First-principles data

At the r2SCAN level, Er3GaO [Pm-3m] shows a magnetic moment of 1.6 μB/atom.

According to rev-vdW-DF2, Nb2Fe3Al [P63/mmc] has a magnetic moment of 0.8 μB/atom.

At the r2SCAN+SOC level, a 2D sheet of VTeSe4 [C2/m] (1-layer slab) shows a magnetic moment of 0.2 μB/atom.

According to HLE16, a (11-20) slab of RbLiRhF6 [P312] (film 10.5 angstroms in thickness) has a magnetic moment of 0.1 μB/atom.

According to PBEsol, a (11-20) slab of BaSr2Cu (around 9 Å in thickness, indices relative to the ordered structure's axes, outermost Ba exchanged for Eu) has a magnetic moment of 1.0 μB/atom.

According to PBEsol, FePd3Ag [C2/m] (remark: doubtful: the cells may differ in a second way, such as a distortion that only some of them made, so their differences needn't come from the stated change) has a magnetic moment of 0.7 μB/atom.

According to r2SCAN, a (100) slab of CoPt2Ni (~9 Å thick ({110} of the parent tetragonal lattice), outermost Pt replaced by Ru) has a magnetic moment of 1.3 μB/atom.

According to PBEsol, a (100) slab of Pt4NiCu5 (around 13 Å in thickness, indices relative to the ordered structure's axes, outermost Cu exchanged for Ru) has a magnetic moment of 0.2 μB/atom.

At the r2SCAN level, Sr2FeAuO6 [R-3] (remark: not the ground state) shows a magnetic moment of 0.5 μB/atom.

At the r2SCAN+rVV10 level, TaTiCo6 [Pmm2] (remark: doubtful) shows a magnetic moment of 0.9 μB/atom.

According to mTASK, FeCo2Ni5 [Cmmm] has a magnetic moment of 1.3 μB/atom.

According to r2SCAN, a (11-20) slab of Fe2Ni5 [R-3m] (film 4.9 angstroms in thickness) has a magnetic moment of 1.4 μB/atom.

At the LDA level, a (111) slab of Y2FeGa6 (around 15 Å in thickness, indices relative to the ordered structure's axes, outermost Ga exchanged for In) shows a magnetic moment of 0.2 μB/atom.

At the r2SCAN level, Ni6Co8AlRu [I4/mmm] shows a magnetic moment of 1.2 μB/atom.

At the r2SCAN+SOC level, GdAuSn [P63mc] shows a magnetic moment of 2.3 μB/atom.

According to PBEsol, HoPd2Si2 [I4/mmm] has a magnetic moment of 0.7 μB/atom.

At the HSE06 level, ZrW2Cr3N6 [P312] (remark: doubtful) shows a magnetic moment of 0.2 μB/atom.

According to HSE06, a (10-10) slab of GdPdTl [P-62m] (film 6.7 angstroms in thickness) has a magnetic moment of 2.6 μB/atom.

At the rVV10 level, Pt2Ni [I4/mmm] shows a magnetic moment of 0.5 μB/atom.

At the PBEsol level, a (11-20) slab of α-iron sesquioxide (film 9.4 angstroms in thickness) shows a magnetic moment of 0.8 μB/atom.

At the PBEsol+SOC level, a (100) slab of PtNi4Cu4 [I4/mmm] (film 3.8 angstroms in thickness) shows a magnetic moment of 0.4 μB/atom.

At the mTASK level, a (100) slab of BaCoTe2O8 [C2/m] (film 8.5 angstroms in thickness) shows a magnetic moment of 0.4 μB/atom.

At the HSE06 level, a (100) slab of Fe5Ga [C2/m] (film 10.3 angstroms in thickness) shows a magnetic moment of 2.4 μB/atom.

At the r2SCAN level, a (110) slab of Co2NiGa3 [P4/mmm] (film 3.9 angstroms in thickness) shows a magnetic moment of 0.6 μB/atom.